{"compound": "substitutional C at the Si site near the interface between SiO2 and the polar faces of 4H-SiC", "system": "1.3 Å into amorphous SiO2 from interface 2 (C face, (000-1), of 4H-SiC), site bonded to 4 O", "method": "TASK", "remark": "one site in one model; shallow levels aren't counted; includes a wider rearrangement of the stack; involves a charge that breaks a bond of the interface's own", "stable charge with the Fermi level at the VBM of 4H-SiC [e]": 0.00, "stable charge with the Fermi level at the CBM of 4H-SiC [e]": -2}